[r2SCAN+D3(BJ)-ATM] trigonal La2Au6Al (P-3m1, trigonal), neutral gold-on-lanthanum antisite (Au_La), 27 atoms per supercell, pure elements as reference: formation energy E_f = 3.4 eV
[rMS-RPBEl] monoclinic Cd3HgZn2Se6 (Cm, monoclinic), neutral selenium-site vacancy (V_Se) (next to 2 Cd and 2 Zn), 36 atoms per supercell, pure elements as reference (remark: doubtful: it includes the strain energy of another functional's geometry): formation energy E_f = 2.3 eV
[DFT (r2SCAN)] monoclinic Fe3PtPd3Ni5 (Pm, monoclinic), neutral nickel-on-palladium antisite (Ni_Pd) (next to 4 Fe, 3 Ni, 3 Pd and 2 Pt), 24 atoms per supercell, pure elements as reference: formation energy E_f = 0.1 eV
[MS-B86bl] tetragonal Ir5In2Sn5 (I4mm, tetragonal), neutral tin-site vacancy (V_Sn) (site 1 of 2), 36 atoms per supercell, pure elements as reference (remark: doubtful: it includes the strain energy of another functional's geometry): formation energy E_f = 3.4 eV
[r2SCAN-L] TaNbMo5P7 (P3m1), neutral Mo vacancy (site 2 of 5), 42-atom cell, from the pure elements (remark: doubtful: it includes the strain energy of another functional's geometry): formation energy E_f = 2.5 eV
[DFT (LDA)] rhombohedral ordered Ga0.875Al0.125P (R3m, rhombohedral), neutral gallium-site vacancy (V_Ga) (site 4 of 7), 48 atoms per supercell, pure elements as reference (remark: doubtful: it includes the strain energy of another functional's geometry): formation energy E_f = 4.4 eV
[DFT (PBEsol)] cubic Zr7In (Fm-3m, cubic), neutral zirconium-site vacancy (V_Zr) (next to 12 Zr), In-rich case, periodic cell with 32 atoms: formation energy E_f = 1.9 eV
[DFT (r2SCAN)] tetragonal Y2NiZn7 (P-4m2, tetragonal), neutral zinc-site vacancy (V_Zn) (site 4 of 5), 30 atoms per supercell, pure elements as reference: formation energy E_f = 0.9 eV
[PET-MAD-S 1.6 (machine-learned potential)] trigonal Ca6Pd2Ge (P31m, trigonal), neutral carbon interstitial defect (C_i), 27 atoms per supercell, pure elements as reference: formation energy E_f = 0.9 eV
[hybrid DFT (HSE06)] monoclinic Cd5ZnSe4Te2 (Cm, monoclinic), neutral cadmium-site vacancy (V_Cd) (site 5 of 5), 36 atoms per supercell, pure elements as reference (remark: doubtful: it includes the strain energy of another functional's geometry): formation energy E_f = 3.9 eV
[vdW-DF-cx] trigonal Ti2TaRu6Al3 (P-3m1, trigonal), neutral ruthenium-site vacancy (V_Ru) (next to 4 Al, 3 Ta and 1 Ti), 36 atoms per supercell, pure elements as reference (remark: doubtful: it includes the strain energy of another functional's geometry): formation energy E_f = 2.6 eV
[hybrid DFT (HSE06)] monoclinic Mg2CdZn2O5 (C2, monoclinic), neutral magnesium-site vacancy (V_Mg), 30 atoms per supercell, pure elements as reference (remark: doubtful: it includes the strain energy of another functional's geometry): formation energy E_f = 9.6 eV
[r2SCAN+rVV10] rhombohedral Na2Li2SrP2 (R-3m, rhombohedral), neutral sodium-on-lithium antisite (Na_Li), 49 atoms per supercell, pure elements as reference: formation energy E_f = 0.8 eV
[LAK] monoclinic Cd4HgS4Se (Cm, monoclinic), neutral sulfur-site vacancy (V_S) (site 1 of 4), 30 atoms per supercell, pure elements as reference (remark: doubtful: it includes the strain energy of another functional's geometry): formation energy E_f = 2.8 eV
[DFT (r2SCAN)] Ba3In3Ga2 (P63/mmc), neutral Ba vacancy (18-fold site), 32-atom cell, from the pure elements: formation energy E_f = 1.9 eV
[PET-OMat-S (machine-learned potential)] tetragonal V4W3Mn (P4/mmm, tetragonal), neutral tungsten-site vacancy (v_W) (8-fold site), 32 atoms per supercell, pure elements as reference: formation energy E_f = 3.3 eV
[MACE-MPA-0 (machine-learned potential)] monoclinic CaY2Cu2Al7 (C2/m, monoclinic), neutral aluminum-site vacancy (V_Al) (7-fold site), 36 atoms per supercell, pure elements as reference: formation energy E_f = 1.5 eV
[DFT (PBEsol)] YCuS2 (P21/c), neutral H interstitial, 32-atom cell, from the pure elements: formation energy E_f = 1.2 eV
[DFT (r2SCAN)] MnFe14Zn (Cmmm), neutral Fe vacancy (site 4 of 6), 32-atom cell, from the pure elements (remark: doubtful: the cell may not be fully relaxed): formation energy E_f = 2.2 eV
[hybrid DFT (HSE06)] tetragonal Tl2PdBr4 (P4/mmm, tetragonal), neutral palladium-site vacancy (V_Pd), 28 atoms per supercell, pure elements as reference (remark: doubtful: it includes the strain energy of another functional's geometry): formation energy E_f = 3.7 eV
[mBEEF] orthorhombic TiWB2 (Pmc21, orthorhombic), neutral titanium-on-tungsten antisite (Ti_W), 32 atoms per supercell, pure elements as reference (remark: doubtful: it includes the strain energy of another functional's geometry): formation energy E_f = -0.8 eV
[MACE-MPA-0 (machine-learned potential)] rhombohedral ordered In0.75Ga0.25N (R-3m, rhombohedral), neutral nitrogen-site vacancy (V_N) (next to 3 Ga and 3 In), 32 atoms per supercell, pure elements as reference: formation energy E_f = 1.1 eV
[hybrid DFT (HSE06)] tetragonal Nb5Mo3 (P4/mmm, tetragonal), neutral carbon interstitial defect (C_i), Nb-rich case, periodic cell with 32 atoms (remark: doubtful: it includes the strain energy of another functional's geometry): formation energy E_f = -0.2 eV
[DFT (PBEsol)] trigonal Ca2Zn6Si3 (P31m, trigonal), neutral zinc-site vacancy (V_Zn) (4-fold site), 33 atoms per supercell, pure elements as reference: formation energy E_f = 1.3 eV
[DFT (r2SCAN)] monoclinic InGaPAs (P2, monoclinic), neutral phosphorus-site vacancy (V_P) (site 1 of 2), 24 atoms per supercell, pure elements as reference: formation energy E_f = 2.7 eV
[MACE-MPA-0 (machine-learned potential)] tetragonal CrFeCo2 (P4/mmm, tetragonal), neutral iron-site vacancy (V_Fe), 32 atoms per supercell, pure elements as reference: formation energy E_f = 1.9 eV
[hybrid DFT (HSE06)] cubic Fr2NaFeCl6 (Fm-3m, cubic), neutral iron interstitial (Fe_i), 30 atoms per supercell, pure elements as reference (remark: doubtful: it includes the strain energy of another functional's geometry): formation energy E_f = -0.2 eV
[DFT (PBEsol)] tetragonal Au2CuSnTe4 (I-42m, tetragonal), neutral gold-on-tin antisite (Au_Sn), 32 atoms per supercell, pure elements as reference: formation energy E_f = 0.8 eV
[r2SCAN+D3(BJ)] InGa2AlP4 (I-4), neutral Ga-on-In antisite, 40-atom cell, from the pure elements: formation energy E_f = -0.3 eV
[MS-B86bl] triclinic ordered GaAs0.375Sb0.625 (P1, triclinic), neutral arsenic-site vacancy (V_As) (site 1 of 3), 32 atoms per supercell, pure elements as reference (remark: doubtful: it includes the strain energy of another functional's geometry): formation energy E_f = 2.6 eV
[PBEsol+D3(BJ)] rhombohedral MgCdZn2O4 (R3m, rhombohedral), neutral cadmium-on-magnesium antisite (Cd_Mg), 32 atoms per supercell, pure elements as reference (remark: doubtful: it includes the strain energy of another functional's geometry): formation energy E_f = 3.4 eV
[HSE06+D3(BJ)] triclinic Hf4TaSSe9 (P1, triclinic), neutral selenium-site vacancy (V_Se) (site 8 of 9), 30 atoms per supercell, pure elements as reference (remark: doubtful: it includes the strain energy of another functional's geometry): formation energy E_f = 2.8 eV